Computed values

We ran DFT (r2SCAN) on the LiCN (010) surface (Pnma, orthorhombic) (thickness t = 9.1 Å) and found that its valence band maximum below the vacuum level is 8.01 eV.
When Na2GaAlO4 (I-4) is calculated with DFT (PBEsol), the K_0 is 76 GPa.